Simulation summary

Task: estimate the r²SCAN+D3(BJ) result for ScLa<sub>3</sub>O<sub>6</sub>(010) surface [No. 38] (14.0 Å slab) (remark: doubtful: the cell's symmetry or starting geometry may have kept it from a lower structure).
Answer: ionization potential 4.74 eV